Simulation summary

We ran DFT (r2SCAN) on the (111) cubic Li$_2$MgIr surface (space group P$\bar{4}$3m, no. 215) (top layer 3 Li, then LiMg$_3$ and, on the other side, top layer Li, then Li$_3$Mg) and found that its averaged surface energy E$_{surf}$ is 1.05 J m⁻² and its directionally averaged mean tensile surface stress f is 1.2 N/m. When the (10$\bar{1}$1) rhombohedral LaNi$_3$ surface (space group R$\bar{3}$m, no. 166) (top layer La, then Ni and, on the other side, top layer Ni, then La) is calculated with DFT (r2SCAN), the averaged surface energy E$_{surf}$ is 1.45 J m⁻² and the directionally averaged mean tensile surface stress f is 3.1 N/m. We ran DFT (r2SCAN) on the (100) surface of Ti4IrAg (space group P4/mmm) (ending in Ti2Ir over Ti2Ag and, on the other side, ending in Ti2Ag over Ti2Ir) and found that its averaged surface energy E$_{surf}$ is 2.41 J m⁻² and its directionally averaged mean tensile surface stress f is 2.3 N/m. When the (101) surface of MnFe2AuN (space group P4/mmm) (ending in half a plane of MnFe over FeAuN) is calculated with DFT (r2SCAN), the averaged surface energy E$_{surf}$ is 1.94 J m⁻² and the directionally averaged mean tensile surface stress f is 0.5 N/m. We ran DFT (r2SCAN) on the (001) surface of Nb4RhIr3 (space group Pmmm) (ending in NbRh over NbIr and, on the other side, ending in NbIr over NbIr and NbIr) and found that its averaged surface energy E$_{surf}$ is 2.79 J m⁻² and its directionally averaged mean tensile surface stress f is 3.1 N/m. When the (101) orthorhombic Sc$_3$Ni$_2$Si$_4$ surface (space group Pnma, no. 62) (top layer Sc, then Sc and ScSi and, on the other side, top layer Ni, then Si) is calculated with DFT (r2SCAN), the averaged surface energy E$_{surf}$ is 1.58 J m⁻² and the directionally averaged mean tensile surface stress f is 0.8 N/m. When the (001) surface of Zn3MoN4 (space group Pmn21) (ending in 3 N over Zn3Mo and, on the other side, ending in N over Zn3Mo) is calculated with DFT (r2SCAN), the averaged surface energy E$_{surf}$ is 1.39 J m⁻², the position of filled surface states above the valence band edge is 0.40 eV, the E$_{CBM}$ − E$_{SS}$ (lowest unoccupied surface state) is 0.29 eV and the directionally averaged mean tensile surface stress f is -1.9 N/m. When the (210) tetragonal Mg$_2$Ir$_5$GeB$_2$ surface (space group P4/mbm, no. 127) (top layer Ir$_2$B$_2$, then Ir and, on the other side, top layer Mg, then Mg and Ir$_3$Ge) is calculated with DFT (r2SCAN), the averaged surface energy E$_{surf}$ is 2.18 J m⁻² and the directionally averaged mean tensile surface stress f is 2.0 N/m. We ran DFT (r2SCAN) on the (100) monoclinic Mn$_3$CoB$_4$ surface (space group Pm, no. 6) (top layer CoB, then MnB and, on the other side, top layer MnB, then MnB and MnB) and found that its averaged surface energy E$_{surf}$ is 2.83 J m⁻² and its directionally averaged mean tensile surface stress f is 2.0 N/m. We ran DFT (r2SCAN) on the (100) cubic perovskite strontium titanium trioxide surface (top layer SrO, then TiO$_2$ and, on the other side, top layer TiO$_2$, then SrO) and found that its averaged surface energy E$_{surf}$ is 1.25 J m⁻², its position of filled surface states above the valence band edge is 0.98 eV, its E$_{CBM}$ − E$_{SS}$ (lowest unoccupied surface state) is 0.26 eV and its directionally averaged mean tensile surface stress f is 2.0 N/m. We ran r²SCAN+rVV10 on the (101) surface of HgZn2Te3 (space group Cc) (ending in Te over HgZn2Te) and found that its averaged surface energy E$_{surf}$ is 0.37 J m⁻² and its directionally averaged mean tensile surface stress f is 0.3 N/m. When the (010) orthorhombic Li$_2$MgBr$_4$ surface (space group Cmmm, no. 65) (top layer Br, then 2 Li and, on the other side, top layer MgBr$_2$, then Br) is calculated with DFT (r2SCAN), the averaged surface energy E$_{surf}$ is 0.18 J m⁻², the position of filled surface states above the valence band edge is 0.18 eV, the E$_{CBM}$ − E$_{SS}$ (lowest unoccupied surface state) is 0.12 eV and the directionally averaged mean tensile surface stress f is 0.4 N/m. When the (110) orthorhombic YMg$_4$Cu surface (space group Cmmm, no. 65) (top layer Mg, then Mg and Mg and, on the other side, top layer Mg, then Mg, Mg, Mg and Mg) is calculated with DFT (r2SCAN), the averaged surface energy E$_{surf}$ is 0.87 J m⁻² and the directionally averaged mean tensile surface stress f is 0.3 N/m. When the (100) cubic MnRhSb surface (space group F$\bar{4}$3m, no. 216) (top layer Rh, then MnSb and, on the other side, top layer MnSb, then Rh) is calculated with DFT (r2SCAN), the averaged surface energy E$_{surf}$ is 1.41 J m⁻² and the directionally averaged mean tensile surface stress f is 1.3 N/m. We ran r²SCAN+rVV10 on the (001) monoclinic Cu(O$_2$)F$_3$ surface (space group P2/m, no. 10) (top layer F, then CuF and, on the other side, top layer O, then O) and found that its averaged surface energy E$_{surf}$ is 0.15 J m⁻², its cleavage energy E$_{cl}$ is 19.1 meV Å⁻² and its directionally averaged mean tensile surface stress f is 0.1 N/m. We ran DFT (r2SCAN) on the (11$\bar{2}$0) hexagonal ScOsGe surface (space group P$\bar{6}$2m, no. 189) (top layer 2 Os, then 3 Ge and, on the other side, top layer Os, then 2 Sc) and found that its averaged surface energy E$_{surf}$ is 2.33 J m⁻² and its directionally averaged mean tensile surface stress f is 0.7 N/m. When the (100) orthorhombic ScPtSi surface (space group Pnma, no. 62) (top layer PtSi, then PtSi and, on the other side, top layer 2 Sc, then PtSi) is calculated with DFT (r2SCAN), the averaged surface energy E$_{surf}$ is 1.84 J m⁻² and the directionally averaged mean tensile surface stress f is 1.1 N/m. When the (010) surface of Ba5In5O12 (space group P-1) (ending in In over O and, on the other side, ending in O over BaO) is calculated with DFT (r2SCAN), the averaged surface energy E$_{surf}$ is 0.49 J m⁻² and the directionally averaged mean tensile surface stress f is -0.1 N/m. When the (001) tetragonal Hg$_2$Cd$_2$ZnSe$_5$ surface (space group I$\bar{4}$m2, no. 119) (top layer a half layer of Hg, then Se and Hg and, on the other side, top layer a half layer of Hg, then Se and Cd) is calculated with r²SCAN+rVV10, the averaged surface energy E$_{surf}$ is 0.25 J m⁻² and the directionally averaged mean tensile surface stress f is 0.3 N/m. We ran DFT (r2SCAN) on the (110) type-I clathrate Ba$_4$Si$_{23}$ surface (top layer 2 Si, then 2 Si and Si and, on the other side, top layer BaSi, then Si) and found that its averaged surface energy E$_{surf}$ is 0.53 J m⁻² and its directionally averaged mean tensile surface stress f is 1.3 N/m. When the (011) orthorhombic Na$_2$YbCdSb$_2$ surface (space group Pmc2$_1$, no. 26) (top layer Na, then Na and Sb and, on the other side, top layer Yb, then Sb) is calculated with r²SCAN+rVV10, the averaged surface energy E$_{surf}$ is 0.73 J m⁻² and the directionally averaged mean tensile surface stress f is 0.4 N/m. When the (01$\bar{1}$2) rhombohedral Sc$_4$Ir$_3$Zn surface (space group R$\bar{3}$m, no. 166) (top layer 2 Sc, then 2 Ir and, on the other side, top layer IrZn, then 2 Sc) is calculated with DFT (r2SCAN), the averaged surface energy E$_{surf}$ is 1.91 J m⁻² and the directionally averaged mean tensile surface stress f is 2.0 N/m. When the (10$\bar{1}$1) rhombohedral Y$_8$Ge$_3$AsTe$_4$ surface (space group R$\bar{3}$m, no. 166) (top layer 2 Y, then Ge$_2$Te$_2$ and, on the other side, top layer 2 Y, then GeAsTe$_2$) is calculated with r²SCAN+rVV10, the averaged surface energy E$_{surf}$ is 1.49 J m⁻² and the directionally averaged mean tensile surface stress f is -0.3 N/m. We ran DFT (r2SCAN) on the (001) surface plane of orthorhombic SrY$_2$O$_4$ (strontium yttrate) (space group Cmcm, no. 63) (top layer SrO, then O and, on the other side, top layer O, then Y) and found that its averaged surface energy E$_{surf}$ is 1.14 J m⁻², its position of filled surface states above the valence band edge is 0.32 eV and its directionally averaged mean tensile surface stress f is -1.2 N/m.